Calculated properties

Formula & Space group & Functional & Result \\
\hline
Na4 O5 Re1 & P$\bar{1}$, no. 2 & r²SCAN & magnitude of the Re spin magnetic moment with spin-orbit coupling 0.40 μB; net spin moment μ$_{S}$ from a spin-orbit calculation 0.96 μB per formula unit \\
Al1 P2 Ta5 & I4/mcm, no. 140 & r²SCAN & volume-specific absorption cross-section σ$_{abs}$/V of a small sphere in H₂O (400–700 nm) 13 μm²/μm³; volume-specific absorption cross-section σ$_{abs}$/V of a small sphere in H₂O (700–1350 nm) 5.3 μm²/μm³ \\
Ca1 Cu2 F11 & I4/mcm, no. 140 & r²SCAN & occupation n_3d per Cu atom 8.6; normalized first moment of the occupied Cu 3d projected density of states about the VBM -3.40 eV; occupation n_2p per F atom 5.5; normalized first moment of the occupied F 2p projected density of states about the VBM -1.74 eV \\
RbMnO2 & P-1 & r2SCAN+U & hull distance 0.0 meV/atom; crystal density 4.16 g cm⁻³ \\
Hf1 Ir1 Sn1 & P$\bar{6}$2m, no. 189 & r²SCAN & V/N 19.0 A^3/atom \\
Ag3 Zn1 & I4/mmm, no. 139 & r²SCAN & V/N 16.5 A^3/atom \\
Ni1 O24 P6 Sn2 Ti3 & R3, no. 146 & HSE06 & theoretical E$_{g}$ (direct) 3.93 eV; theoretical band gap in the presence of spin-orbit coupling 3.92 eV \\
C$_{6}$H$_{9}$N$_{3}$S$_{3}$ & P6$_{3}$/m, no. 176 & r2SCAN+rVV10 shifted to the HSE06 gap & static refractive index n(0) 1.88; high-frequency dielectric constant ε$_{∞}$ 3.54; refractive index at a wavelength of 589 nm 1.94; optical birefringence (λ → ∞) 0.389; birefringence value (Δn) at λ = 589 nm 0.446; Abbe number 19 \\